Computed values

- gaseous Co(SiHCl2)(tmeda)Cl, tmeda: tetramethylethylenediamine: PBE0-D3(BJ)//ωB97X-D3(BJ) doublet–quartet energy difference E(doublet) − E(quartet) 45.2 kJ mol⁻¹